Simulation summary

When the neutral V_Se defect (site 4 of 5) in monoclinic Hf2SnSe5Te (Cm) (27-atom cell, from the pure elements) is calculated with PET-MAD-S 1.6+D3(BJ) (machine-learned potential), the formation energy is 1.88 eV.
We ran GGA-PBEsol on the (100) facet of orthorhombic Sr3Ga4 (Immm) (4.3 Å film) and found that its electronic density of states near the Fermi level (within about 0.2 eV) is 0.588 states/eV per atom.
We ran GGA-PBEsol on tetragonal Hf2MoPd (P4/mmm) and found that its V/N is 17.6 Å^3/atom.
When a 2D sheet of monoclinic Bi2Sb4S4Te5 (Cm) (2 layers) is calculated with HSE06+D3(BJ), the calculated smallest valence-to-conduction band gap at the same k-point is 0.691 eV and the directionally averaged hole effective mass (harmonic mean) is 2.890 mₑ.
We ran PBEsol+SOC on a neutral Ca vacancy in CaMgTi2O6 (R3) (40-atom cell) and found that its total spin magnetic moment of the cell is 2 Bohr magnetons, its maximum site-projected spin moment is 0.427 Bohr magnetons and its largest single-atom μ_orb (magnitude) is 0.002 Bohr magnetons.
We ran r2SCAN+SOC on the Li_Al defect in D0c Pt3Al (12.5% Li) and found that its electronic density of states near the Fermi level (within about 0.4 eV) is 0.600 states/eV per atom.
We ran r2SCAN+rVV10 on the neutral V_I defect (site 2 of 2) in triclinic CuGaCl2I2 (P1) (36-atom cell, from the pure elements) (remark: doubtful: it includes the strain energy of another functional's geometry) and found that its formation energy is 2.59 eV.
We ran WC on the Br_S defect in tetragonal ReSSe (I-4m2) (1 in 8) (remark: doubtful: the moment doesn't fit the electron count, so bands are partly filled on this k-mesh) and found that its total spin magnetic moment of the cell is 0.889 Bohr magnetons and its maximum site-projected spin moment is 0.252 Bohr magnetons.
When orthorhombic Sc6IrCo5 (Cmmm) is calculated with HSE, the net magnetic moment μ is 0.09 μB per atom.
We ran B3PW91 on the S_O defect (site 1 of 5) in indium vanadate-I (1 in 32) and found that its calculated largest eigenvalue gap in the neighborhood of the Fermi level is 4.743 eV and its calculated energy separation between the highest filled and lowest empty states is 4.743 eV.
When Hf2AlGa5 (Cmmm) is calculated with BEEF-vdW, the reflectivity R(λ = 589 nm) is 61.53 %, the real part of the complex refractive index at 589 nm is 5.527, the k (589 nm) is 3.856, the real part of the complex refractive index at 193 nm is 0.822 and the k (193 nm) is 2.754.
We ran HSE12 on the (010) facet of monoclinic Al3BNP3 (Cm) (7.0 Å film) and found that its ionization potential is 6.04 eV.
When Sr4Sb2N (I4/mmm) is calculated with HSE, the electronic density of states near the Fermi level (within about 0.2 eV) is 0.487 states/eV per atom.
We ran r²SCAN on a vanadium dopant on a Ti site in HfGa2-type TiAl2 (1 in 8) and found that its electronic density of states near the Fermi level (within about 0.4 eV) is 0.458 states/eV per atom.
When a neutral Ni-on-As antisite (site 2 of 2) in Hf3Ni4As4 (Fmm2) (33-atom cell) is calculated with r²SCAN, the average outward breathing displacement of the defect's nearest neighbours is 0.313 Å and the maximum host-atom displacement is 0.560 Å.
When CaMg2Tl4Al2 (C2/m) is calculated with r²SCAN, the average bond length from Ca to its 14 closest atoms is 3.409 Å and the average bond length from Mg to its 14 closest atoms is 3.373 Å.